DFT results

According to r2SCAN+rVV10, the band of the O-H stretch of weakly hydrogen-bonded OH bonded to Si (the higher in wavenumber of 2 such; 2 modes per cell) at the reacting site before the step O-H* + Hf(NEt2)4 → O-Hf(NEt2)3* + HNEt2 on hydroxylated α-cristobalite SiO2(101) (single silanols, 4.9 OH/nm²) (1.6 nm² cell) has an average interatomic distance in the bonds that stretch of 0.964 Å, a Cartesian force constant of the bonded pair projected onto the bond axis of 48.9 eV/Å² and a d(H···O) of 2.55 Å.